Calculated properties

crystal & symmetry & system & theory & log Dtr (or upper bound) for F in the ideal lattice from DFT-corrected MLIP MD at T = 800 K [cm²/s] & log σ_ion (or upper bound) for F in the ideal lattice at T = 800 K [log₁₀ of S/cm] & Arrhenius barrier E_act for F diffusion in the ideal crystal, by MD with a DFT-corrected force field [eV] \\
\hline
Pb2LaF7 & Imm2 & element: F, temperature: 800, vacancies: 0 & PET-MAD corrected by r²SCAN, by classical dynamics & -5.17 & 0.11 & 0.34 \\